First-principles data

compound, space group, system, method, remark, result
a-In–Ga–Zn–O with cation ratio In:Ga:Zn = 1:3:2, -, "O atom (bonded to 2 Ga and 1 Zn; 3.99 Å from the defect) at interstitial H (charge -1; as H on metal; nearest metals Zn at 1.6 Å, Ga at 1.9 Å, Ga at 2.7 Å, Zn at 2.7 Å and Zn at 3.6 Å)", HSE06 on r2SCAN geometries, such values missed their lab check; a learned potential made the glass; usually not the lowest form at this charge, quadrupole coupling C_Q of ¹⁷O 5.88 MHz
theta-Al2O3, "C2/m, No. 12", "magnesium-for-aluminum substitution next to an aluminum vacancy, charge -1, spin 3/2, on the Al site with 4 O at a mean 1.77 Å and the Al site with 6 O at a mean 1.93 Å, about Cs symmetry, nucleus: O with 3 Al at 1.93 to 1.97 Å, 8.94 Å from the atom with the most spin", HSE06, the ground state is unsure, net p spin on the atom (in its PAW sphere) 0.671 electrons
reaction 1/2 [Cu(iPr-amd)]2(g) + 1/2 [Al(N(CH3)2)3]2(g) → Cu(s) + Al(N(CH3)2)2(iPr-amd)(g) + CH3NCH2(g) + 1/2 H2(g), -, "iPr-amd: N,N'-diisopropylacetamidinate", rev-vdW-DF2, "this method missed its lab check, putting depositions too far uphill", electronic reaction energy 0.48 eV; reaction free energy with each gas at 1 bar (200 °C) -1.05 eV; reaction free energy with each gas at 1 bar (300 °C) -1.33 eV; reaction free energy with each gas at 1 bar (400 °C) -1.60 eV
"a Si dangling bond (backed by one Ge, one O and one Si) with added Cl near the interface of HfO2/SiO2 on Si0.5Ge0.5(001) strained to Si", -, "0.4 Å into the Si0.5Ge0.5 from interface 4, the lower (001) face of Si0.5Ge0.5 against SiO2", r2SCAN, "one site in one model; the site was built around H, so may be tight; a lower structure may be missing; not checked against measurements", binding energy (positive if bound) relative to a free Cl atom (charge 0 before and after) 4.49 eV; binding energy (positive if bound) relative to a free Cl atom (Fermi level at the VBM of Si0.5Ge0.5) 4.49 eV; binding energy (positive if bound) relative to a free Cl atom (Fermi level at mid-gap of Si0.5Ge0.5) 4.49 eV; binding energy (positive if bound) relative to a free Cl atom (Fermi level at the CBM of Si0.5Ge0.5) 4.37 eV
gas-phase dissociative ionization e⁻ + Ge(Me-amd)2 → Ge(Me-amd) + Me-amd⁺ (rearranged) + 2 e⁻, -, "Me-amd: N,N'-dimethylacetamidinato", r2SCAN-D4//ωB97X-D3(BJ), not checked against measurements, thermochemical threshold energy at 0 K 11.10 eV
perovskite BaZrO3 supercell of 8 formula units with 2 O replaced by N and another 1 O removed, -, "minimum-energy configuration among those sampled, fully optimized, P1 symmetry, a ≤ b ≤ c in pseudocubic notation", LDA, not checked against measurements; functionals disagree on whether it's polar; includes local shifts around the defects, mean polar displacement of Zr along a 0.005 Å; mean polar displacement of Zr along b 0.011 Å; mean polar displacement of Zr along c 0.008 Å
bare wurtzite ZnO(10-10), -, "surface Zn atom (bonded to 2 O, and to 2 F of the adsorbate; 0.1 Å below the adsorbate-free surface's top heavy atom) beside reacted MoF6 (split into F5MoO (with O from the slab, on Zn) and F (on Zn)), coverage 0.75 per nm²", HSE06 ΔSCF on r2SCAN+rVV10 geometries, "its lab check passed, but had no case like this; its calibration, in a metal, may not carry over; other products may be lower", "core-level Zn 2p3/2 binding energy (from the vacuum level of the adsorbate-free surface, calibrated to one measured line) 1027.18 eV"
reaction Ni2Al3(s) + NiCp2(g) → 3 NiAl(s) + 15/2 C(s) + 5/2 CH4(g), -, -, rev-vdW-DF2, "this method missed its lab check, putting depositions too far uphill", electronic reaction energy -6.35 eV; reaction free energy with each gas at 1 bar (200 °C) -7.07 eV; reaction free energy with each gas at 1 bar (300 °C) -7.21 eV; reaction free energy with each gas at 1 bar (400 °C) -7.33 eV
ZnO (P63mc) at a doping level of 2.6×10²¹ cm⁻³ (6.25% substitution of Zn by Ti), -, "q = 0 dopants in a periodic supercell, undoped-host r2SCAN lattice parameters, site symmetry Cs, scalar-relativistic", r2SCAN, "not checked against measurements; another form is close in energy, and other methods may prefer it", shift on doping of the lowest level into which the valence band edge splits (majority spin) -0.592 eV; spectral weight of the lowest level into which the valence band edge splits (majority spin) 8 %; shift on doping of the second-lowest level into which the valence band edge splits (majority spin) -0.024 eV; spectral weight of the second-lowest level into which the valence band edge splits (majority spin) 73 %
fcc Rh symmetric tilt Σ5 (210)/[001] GB with In solute, -, "solute on the roomiest Rh site, 0.81 nm² of boundary per solute atom", r2SCAN, this method missed its lab check, segregation energy from a substitutional site in bulk Rh (negative if bound) -0.76 eV
2×1 reconstruction of the clean Ge(001) surface, -, "neutral Al atom on Ge's site, lateral cell area of 1.28 nm²", RPBE//r2SCAN+rVV10, r2SCAN+rVV10 missed its lab check, segregation energy from the ninth atomic layer to the second atomic layer (negative if favourable) 0.01 eV
ZrHfO4, "Pc, No. 7", "magnesium-for-hafnium substitution next to a hydrogen interstitial, total magnetic moment 1 μB for q = 0 and 0 μB for q = -1, metastable configuration at q = -1", r2SCAN, one charge is never the lowest (negative U), mass-weighted displacement ΔQ between the charge states (0/-1) 2.34 amu^½ Å; largest displacement of an atom between the charge states (0/-1) 0.15 Å